PbGe2C [P3m1] by MACE-MPA-0 (machine-learned potential) (remark: doubtful: it includes the strain energy of another functional's geometry) => formation enthalpy 0.54 eV/atom
zinc-blende AgI, under biaxial strain of -3% in the (001) plane by PBE => lowest zone-center optical phonon frequency (negative if imaginary) 90.17 cm-1
NbTaC2 [P4/mmm] by PBEsol => density of states N(E) averaged over approximately E_F ± 0.2 eV 0.335 states/eV per atom, Fermi-surface average of v_F 8.674 10⁵ m/s
ZrHf3O8 [P1], +3% [010]/[001] shear strain by r2SCAN => average electron effective mass 1.49 m0